Calculated properties

crystal  case  theory  fluorine–boron bond length [Å]  height along the surface normal, measured from the adsorbate-free slab's topmost heavy atom [Å]
HfO2(-111) (monoclinic, hydroxylated, 2.3 terminal OH nm⁻² + 2.3 bridging OH nm⁻²)  F atom (bonded to B) of intact adsorbed BF3, areal coverage of 0.76 per square nanometer  r2SCAN+rVV10  1.34  1.3